DFT results

Formula, Symmetry, Case, Theory, Remark, m_e* [m_e]
Na3AgSb4Se7S, Cm, -, r²SCAN+D3(BJ), -, 0.19
orthorhombic lanthanum orthoantimonate, Pbcn, -, DFT-PBEsol, -, 0.55
tetragonal Pb4 S1 Se2 Te1, I4/mmm, -, revPBE, -, 0.14
Mg5Zn2O7, C2/m, -, DFT-PBEsol, -, 0.31
monoclinic Bi2 Se2 Te1, C2/m, "two-dimensional crystal, 2-layer stack", PBE+D4, -, 0.10
orthorhombic Ge1 Hg1 Se2, Pmn21, -, DFT-PBE, doubtful: it relaxed to a cell whose proportions differ from the given one's by over 8%, 0.33
monoclinic ordered MoS0.5Se1.5, P21/m, "two-dimensional crystal, 2-layer stack", optB86b-vdW, doubtful, 1.01
monoclinic gallium monoselenide, C2/m, "two-dimensional crystal, 1L nanosheet", DFT (LDA), -, 0.25